DFT results

amorphous InGaZnO4 of low density (4.75 g/cm³), O atom (bonded to 1 In and 2 Zn at 1.92 to 2.05 Å), defect-free, quenched sample 4 by LAK on r2SCAN geometries (remark: such values missed their lab check; a learned potential made the glass) => ¹⁷O quadrupole coupling C_Q (eQV_zz/h) 2.94 MHz